| Crystal | Symmetry | Functional | Energy relative to the P-4m2 ordering with 22% unlike pairs [meV per atom] |
|---|---|---|---|
| Hg3S2Se | I-4m2 | PET-OMat-S (machine-learned potential) | 0.452 |
| GaAlSb2 | Pmm2 | HSE06 | 0.951 |